Formula; Symmetry; Case; Theory; Remark; Result
hexagonal Ni₅CoGe₃; #193; -; r2SCAN meta-GGA; -; "mass per unit volume 9.12 g/cm3; ΔE vs. competing phases 39 meV/atom; atomization energy per atom 4.60 eV atom⁻¹; density of states at the Fermi level 0.47 per eV per atom"
trigonal Mg₂Sc₆B₈F; #164; -; r2SCAN meta-GGA; -; magnetic moment 0.0 μB per atom
monoclinic Sn₄Co₃; #12; -; r2SCAN meta-GGA; another defect is cheaper; minimum swap energy ΔE_swap over pairs of unlike atoms 1.93 eV
tetragonal Ga₅CoCa; #123; (112) slab, ISPIN = 1; r2SCAN meta-GGA; -; surface energy γ 1.0 J/m2
trigonal InZn₂AsTe₂; #156; -; an optimally tuned hybrid (PBE-based, with a spin-orbit correction); -; calculated lowest direct band gap minus fundamental band gap from the optimally tuned hybrid 0.00 eV
rhombohedral Ir₂Sr₃O₉; #148; -; r2SCAN meta-GGA; -; formation enthalpy -1.9 eV atom⁻¹
FrLi3Al8Sb4Te8; I-4m2; -; HSE06 hybrid DFT; -; calculated VBM–CBM gap 1.8 eV
Hf9W4Se; P63/mmc; -; r2SCAN meta-GGA; -; B_0 141 GPa